Calculated properties

DFT (PBEsol) gives CoCu3 (space group Pmmm) (remark: doubtful) a magnetic moment of 0.37 μB per atom.
DFT-LDA predicts that Co2MnSb (space group Fm-3m) (on the lattice of Co2MnGa) has a magnetic moment of 1.17 μB per atom.
vdW-DF2 gives Zn4CoMn (space group P4/mmm) (ε_[100] = -3%, uniaxial) a magnetic moment of 0.42 μB per atom.
WC gives Co4Si (space group I4/m) (ε_[001] = -1.5%, uniaxial) a magnetic moment of 0.90 μB per atom.
HSE06 hybrid DFT gives Mn4Pt3Ni (space group P4/mmm) a magnetic moment of 2.37 μB per atom.
vdW-DF-cx gives Mn2MgO3 (space group Immm) (remark: not the ground state) a magnetic moment of 1.62 μB per atom.
PBEsol+SOC gives Ir6CoFe2 (space group P-31m) (under biaxial strain of +4.5% in the (0001) plane, other dimensions fixed) a magnetic moment of 0.81 μB per atom.
HSE06 hybrid DFT predicts that InCo2Y2 (space group Immm) has a magnetic moment of 0.54 μB per atom.